slab of Pca2_1 Hf$_{0.5}$Zr$_{0.5}$O$_2$(111) in contact on both sides with the (111) surface of short-circuited rhodium electrodes, 6 cation planes thick, ordered alloy, fcc Rh strained to fit the film, abrupt single-domain model, polarization counted from cubic fluorite, polarized from bottom to top, with one O vacancy just above cation plane 1 from the bottom (by its place in the cubic fluorite), on a site that is fourfold in the bulk, one per 45 Å², neutral cell by r2SCAN+rVV10 (remark: not checked against measurements; includes a local reversal of the film's polarization) → vacancy formation energy (relative to O2 at 0 K, uncorrected) 4.31 eV
slab of Pca2_1 Hf$_{0.5}$Zr$_{0.5}$O$_2$(111) in contact on both sides with the (111) surface of short-circuited iridium electrodes, 6 cation planes thick, ordered alloy, fcc Ir strained to fit the film, abrupt single-domain model, polarization counted from cubic fluorite, polarized from bottom to top, with one O vacancy just under cation plane 2 from the bottom (by its place in the cubic fluorite), on a site that is threefold in the bulk, one per 45 Å², neutral cell by LDA on r2SCAN+rVV10 geometries (remark: not checked against measurements; includes a local reversal of the film's polarization; the defect may be spread over several sites) → vacancy formation energy (relative to O2 at 0 K, uncorrected) 4.68 eV
(0001)-oriented wurtzite Al$_{0.67}$Sc$_{0.33}$N between short-circuited titanium-terminated TiN(111) electrodes, 8 cation planes thick, ordered alloy with zigzag chains of the rarer cation, rock-salt TiN strained to fit the film, abrupt single-domain model, polarized from bottom to top, with one N vacancy in the layer of cation plane 7 from the bottom, one per 55 Å², neutral cell by RPBE on r2SCAN+rVV10 geometries (remark: not checked against measurements; the electrode is strained by up to 5.6%) → vacancy formation energy (relative to N2 at 0 K, uncorrected) 3.35 eV
a shorted capacitor of wurtzite AlN (0001) between O-ended RuO2(101) electrodes, 8 cation planes thick, rutile RuO2 strained to fit the film, single domain, polarized from bottom to top, with one N vacancy in the outermost layer at the bottom interface, one per 50 Å², neutral cell by PBEsol on r2SCAN+rVV10 geometries (remark: not checked against measurements; an electrode reconstructed; the defect may be spread over several sites) → vacancy formation energy (relative to N2 at 0 K, uncorrected) -1.39 eV
(0001)-oriented wurtzite Al$_{0.67}$Sc$_{0.33}$N between short-circuited silicon-terminated NiSi$_2$(111) electrodes, 8 cation planes thick, ordered alloy with zigzag chains of the rarer cation, fluorite-type NiSi2 strained to fit the film, abrupt single-domain model, polarized from bottom to top, with one N vacancy in the outermost layer at the top interface, one per 83 Å², neutral cell by LDA on r2SCAN+rVV10 geometries (remark: not checked against measurements; includes a slide or shear of the stack) → vacancy formation energy (relative to N2 at 0 K, uncorrected) 3.62 eV
a shorted capacitor of polar (Pca21) Hf0.5Zr0.5O2 (111) between Pt(111) electrodes, 6 cation planes thick, ordered alloy, fcc Pt strained to fit the film, abrupt single-domain model, polarization counted from cubic fluorite, polarized from bottom to top, with one O vacancy just under cation plane 2 from the bottom (by its place in the cubic fluorite), on a site that is fourfold in the bulk, one per 45 Å², neutral cell by PBEsol with a finer k-mesh on r2SCAN+rVV10 geometries (remark: not checked against measurements; an electrode reconstructed; includes a local reversal of the film's polarization) → vacancy formation energy (relative to O2 at 0 K, uncorrected) 3.52 eV